{"formula": "bare Ru(0001)", "case": "reaction Ru(dmpd)2 → C14H21Ru* + H* (by C-H scission; Ru(dmpd)2 = bis(2,4-dimethylpentadienyl)ruthenium) at a full inhibitor layer of acetylacetone (enol) (bound by Hacac → C5H7O2* + ½ H2; 2.5 per nm²), 1.57 nm² cell", "xc": "r2SCAN+rVV10", "remark": "not checked against measurements; the inhibitors move aside, over an unknown barrier", "energy change of reaction from isolated reactants to adsorbed products [eV]": 0.19}
{"formula": "the reaction MoOF4* → MoOF3* + F* on Mo(111)", "xc": "optB88-vdW//rev-vdW-DF2", "remark": "this method puts whole depositions too far uphill", "reaction energy E_rxn, non-interacting separate adsorbates [eV]": -1.12}
{"formula": "Ge(110) surface covered with adsorbed hydrogen", "case": "reaction H* + H* → H2(g) (recombinative desorption) at two top atoms that surface each other across a trough (Ge-H and Sn-H), surface cell area 1.36 nm²", "xc": "HSE06-D3(BJ)//r2SCAN+rVV10", "remark": "not checked against measurements", "reaction energy to the separated products [eV]": 1.44, "reaction energy to the adsorbed products, before desorption [eV]": 1.36, "energy needed to release the adsorbed product into the gas phase [eV]": 0.08}
{"formula": "a-SiO₂ (4.1 OH/nm²)", "case": "reaction O-[C4H12NSi]* + Hf(NEtMe)4 → O-Hf(NEtMe)3* + [C4H12NSi]NEtMe (Hf(NEtMe)4 = tetrakis(ethylmethylamido)hafnium) at a full inhibitor layer of bis(dimethylamino)dimethylsilane (bound by SiMe2(NMe2)2 + H* → SiC4H12N* + C2H7N; 2.1 per nm²), 1.45 nm² surface unit cell", "xc": "rev-vdW-DF2//r2SCAN+rVV10", "remark": "not checked against measurements; one patch of a glass that a learned potential made; the slab has a lower form", "energy change of reaction from isolated reactants to adsorbed products [eV]": 0.54}
{"formula": "*Al(CH₃CH(CH₂)CH₃)3F + *TiF₃ → *Al(CH₃CH(CH₂)CH₃)2F + *Ti(CH₃CH(CH₂)CH₃)F₃ over Al₃Ti(110) (Al-terminated)", "xc": "rev-vdW-DF2", "remark": "this method puts whole depositions too far uphill", "reaction energy E_rxn, non-interacting separate adsorbates [eV]": -0.78}
{"formula": "the reaction C6H6* → cyclo[CCHCHCHCHCH]* + H* on N/Ti-terminated TiN(100)", "xc": "RPBE//rev-vdW-DF2", "remark": "not checked against measurements", "reaction energy E_rxn, non-interacting separate adsorbates [eV]": 0.77}
{"formula": "Si₂H₆(a) + Cl(a) → SiH₃SiH₂(a) + HCl(a) on tetragonal MoSi₂(112) (Si-terminated)", "xc": "RPBE//rev-vdW-DF2", "remark": "not checked against measurements", "reaction energy E_rxn, non-interacting separate adsorbates [eV]": 0.57}
{"formula": "CH₃N(CH)CH₂* dissociation into CH₃NCH* and CH₂* on Cu(111)", "xc": "rev-vdW-DF2", "remark": "not checked against measurements", "reaction energy E_rxn, non-interacting separate adsorbates [eV]": 0.54}
{"formula": "the reaction AlH(CH3)2I* → AlH(CH3)I* + CH3* on Al-terminated θ-CuAl2(001)", "xc": "r2SCAN+rVV10//rev-vdW-DF2", "remark": "this method puts whole depositions too far uphill", "reaction energy E_rxn, non-interacting separate adsorbates [eV]": -0.22}
{"formula": "the reaction MoNF3* → MoF3* + N* on Mo/N-terminated β-Mo2N(001)", "xc": "RPBE//rev-vdW-DF2", "remark": "this method puts whole depositions too far uphill", "reaction energy E_rxn, non-interacting separate adsorbates [eV]": 0.56}
{"formula": "disordered RuO₂ adlayer on Ru(0001) with surface OH coverage of 3.8 per nm² (model of native RuOx on Ru)", "case": "reaction OH* + BuPO3H2 → O2P(OH)Bu* + H2O (BuPO3H2 = butylphosphonic acid), 1.57 nm² surface unit cell", "xc": "r2SCAN+rVV10", "remark": "not checked against measurements; one patch of a glass that a learned potential made; the path is probably at a poor site", "energy change of reaction from isolated reactants to adsorbed products [eV]": -1.99, "net reaction energy with reactants and products at infinite separation [eV]": -0.72, "energy cost of desorbing the volatile by-product [eV]": 1.27}
{"formula": "CH₃C(O)CHC(CH₂)O* → CH₂C(O)CHC(CH₂)O* + H* on the Ni/Si-terminated NiSi(010) surface (lattice parameters b < a < c)", "xc": "RPBE//rev-vdW-DF2", "remark": "not checked against measurements", "reaction energy E_rxn, non-interacting separate adsorbates [eV]": 0.19}
{"formula": "SiFI₂* → SiFI* + I* on Ru/Si-terminated RuSi(110) with the CsCl structure", "xc": "rev-vdW-DF2", "remark": "not checked against measurements", "reaction energy E_rxn, non-interacting separate adsorbates [eV]": 0.08}
{"formula": "the reaction SiI3CH3* → CH3* + SiI3* on Si-terminated TaSi2(10-12)", "xc": "optB88-vdW//rev-vdW-DF2", "remark": "not checked against measurements", "reaction energy E_rxn, non-interacting separate adsorbates [eV]": -0.79}
{"formula": "reaction cyclo[CH(SiH₂)CHCHCHCH]* → (Cp)* + SiH₂* on Si-terminated Mo₃Si(110)", "xc": "optB88-vdW//rev-vdW-DF2", "remark": "not checked against measurements", "reaction energy E_rxn, non-interacting separate adsorbates [eV]": -0.05}
{"formula": "hydroxylated m-HfO₂(001) with 7.6 bridging OH groups per nm²", "case": "reaction O-H* + Hf(NEtMe)4 → O-Hf(NEtMe)3* + HNEtMe (first ligand exchange), surface cell area 1.06 nm²", "xc": "rev-vdW-DF2//r2SCAN+rVV10", "remark": "not checked against measurements", "net reaction energy including product desorption, from separated reactants to separated products [eV]": -1.69, "ΔE_rxn from the separated reactants to the separated products, at the most favourable site found [eV]": -2.35, "reaction energy to the adsorbed product state, referenced to the separated reactants, before desorption [eV]": -2.18, "energy needed to release the adsorbed product into the gas phase [eV]": 0.49}
{"formula": "a-SiC:H with 42 at.% H (modeled as Si₄₀C₄₄H₆₀)", "case": "reaction Si-Si + H2 → Si-H + H-Si of one molecule with one Si-Si bond, lowest of all such bonds tested", "xc": "rev-vdW-DF2 on r2SCAN+rVV10 geometries", "remark": "the same calculation in r2SCAN+rVV10 missed its lab check on reaction energies; the glass is a bond-switching model", "energy change on reaction, starting from the free gas and the gas-free glass (negative when favoured) [eV]": -0.63}
{"formula": "Ta(NH)F₃* → Ta(HF)NF₂* on the N-terminated ε-TaN(101̄1) surface", "xc": "rev-vdW-DF2", "remark": "this method puts whole depositions too far uphill", "reaction energy E_rxn, non-interacting separate adsorbates [eV]": 1.60}
{"formula": "the reaction cyclo[C(CH2CH3)(O)CHCHCHCH]* → (EtCp)* + O* on Co(0001)", "xc": "optB88-vdW//rev-vdW-DF2", "remark": "not checked against measurements", "reaction energy E_rxn, non-interacting separate adsorbates [eV]": -1.07}
{"formula": "clean p(2×2)-reconstructed Si₀.₅Ge₀.₅(100) surface with asymmetric dimers", "case": "reaction PH3 → PH2* + H*, 1.22 nm² surface unit cell", "xc": "HSE06-D3(BJ)//r2SCAN+rVV10", "remark": "not checked against measurements; one random arrangement of the alloy", "energy change of reaction from isolated reactants to adsorbed products [eV]": -1.70}
{"formula": "a-Ta₂O₅ (4.7 OH/nm²)", "case": "reaction O-H* + Ru(EtCp)2 → O-Ru(EtCp)* + EtCpH (Ru(EtCp)2 = bis(ethylcyclopentadienyl)ruthenium) at a full inhibitor layer of butanethiol (bound by BuSH + OH* → C4H9S* + H2O; 3.1 per nm²), 1.27 nm² surface unit cell", "xc": "optB88-vdW//r2SCAN+rVV10", "remark": "not checked against measurements; one patch of a glass that a learned potential made; the slab has a lower form", "energy change of reaction from isolated reactants to adsorbed products [eV]": 0.29}
{"formula": "the reaction AlHF* → AlH* + F* on Al-terminated RuAl(100)", "xc": "rev-vdW-DF2", "remark": "this method puts whole depositions too far uphill", "reaction energy E_rxn, non-interacting separate adsorbates [eV]": 0.29}
{"formula": "reaction H2* + Br* → HBr* + H* on Si-terminated C54-TiSi2(111)", "xc": "r2SCAN+rVV10//rev-vdW-DF2", "remark": "not checked against measurements", "reaction energy E_rxn, non-interacting separate adsorbates [eV]": 0.69}
{"formula": "clean InAs(110) surface", "case": "reaction Sb (adatom) + As (top layer) → Sb (top layer) + As (adatom) (an adatom's exchange into the top layer), surface cell area 1.57 nm²", "xc": "r2SCAN+rVV10", "remark": "not checked against measurements", "ΔE_rxn [eV]": 0.39}
{"formula": "the reaction BHN(CH3)2* → BN(CH3)2* + H* on W(110)", "xc": "r2SCAN+rVV10//rev-vdW-DF2", "remark": "not checked against measurements", "reaction energy E_rxn, non-interacting separate adsorbates [eV]": -0.19}
{"formula": "elementary step AlH₃(N(CH₃)₃)* → AlH₂(N(CH₃)₃)* + H* over the Al/Rh-terminated RhAl(110) slab", "xc": "RPBE//rev-vdW-DF2", "remark": "this method puts whole depositions too far uphill", "reaction energy E_rxn, non-interacting separate adsorbates [eV]": -0.02}
{"formula": "dissociation of SiCl₃* into SiCl₂* and Cl* on the Si-terminated TiSi(210) surface (lattice parameters b < c < a)", "xc": "RPBE//rev-vdW-DF2", "remark": "not checked against measurements", "reaction energy E_rxn, non-interacting separate adsorbates [eV]": -0.04}
{"formula": "amorphous Al2O3 with 7.2 OH per nm²", "case": "reaction O-H* + SnCl4 → O-SnCl3* + HCl, 1.11 nm² cell", "xc": "HSE06-D3(BJ)//r2SCAN+rVV10", "remark": "not checked against measurements; one patch of a glass that a learned potential made; other bonds change too; the slab has a lower form", "net reaction energy with reactants and products at infinite separation [eV]": -0.45}
{"formula": "elementary step CH₃CH₂CH₂CH₂* + * → CH₃CH₂CH₂CH* + H* on NbSi₂(101̄2) with Si termination", "xc": "RPBE//rev-vdW-DF2", "remark": "not checked against measurements", "reaction energy E_rxn, non-interacting separate adsorbates [eV]": 0.37}
{"formula": "hydroxylated rutile SnO₂(110) with 4.7 terminal OH and 4.7 bridging OH per nm²", "case": "reaction O-Sn(NMe2)3* → O-SnH(NMe2)2* + MeN=CH2 (β-hydride elimination; following O-H* + Sn(NMe2)4 → O-Sn(NMe2)3* + HNMe2; the grafted Sn is bonded to one O and one OH of the surface), surface cell area 1.29 nm²", "xc": "rev-vdW-DF2//r2SCAN+rVV10", "remark": "not checked against measurements; sensitive to the slab's thickness", "ΔEr at the best site identified, products at infinite separation [eV]": 1.08}
{"formula": "the reaction CCCCC* → CCCC* + C* on Co/Si-terminated CoSi(100)", "xc": "RPBE//rev-vdW-DF2", "remark": "not checked against measurements; the surface itself rearranges", "reaction energy E_rxn, non-interacting separate adsorbates [eV]": 0.80}
{"formula": "reaction Si(CH3)(N(C(CH3)(NCH3))(CH3))* → Me-amd* + SiCH3* on Ir(111)", "case": "Me-amd: N,N'-dimethylacetamidinate", "xc": "RPBE//rev-vdW-DF2", "remark": "not checked against measurements", "reaction energy E_rxn, non-interacting separate adsorbates [eV]": -0.60}